Calculated properties

Task: estimate the rVV10 result for CuSeO3 [P-1] (at 4 GPa) (remark: not the ground state; without LO-TO splitting).
Answer: maximum zone-center phonon frequency (no LO-TO splitting) 733 1/cm

Task: estimate the HSE06 result for Ga$_{3}$Al$_{2}$N$_{4}$P [Imm2, orthorhombic].
Answer: bulk modulus B$_{0}$ 166 GPa

Task: estimate the PET-OMAD-S (machine-learned potential) result for GeSi$_{4}$ [I$\bar{4}$m2, tetragonal] (at 0.5 GPa).
Answer: frequency of the lowest Γ-point optical mode (negative values denote imaginary frequencies) 79.18 1/cm

Task: estimate the PBEsol+DMFT result for hexagonal barium nickelate [P6_3mc] (-3% uniaxial strain along [11-20]).
Answer: max. long-lived d moment (PM state) 0.000 Bohr magnetons and max. d-shell μ$_{inst}$ 1.181 Bohr magnetons